When the (111) surface of L12 Cu3Au (Pm-3m) is calculated with RPBE (remark: on (111), S next to Cu, H to Au and Cu), the energy of H2S's fragments side by side in RPBE is 0.00 eV.
When the hexagonal PrNiIn (11-21) surface (P-62m) is calculated with RPBE (remark: on the PrNi side of (11−21), next to Ni and Pr), the energy of H2S's fragments side by side in RPBE is -1.76 eV.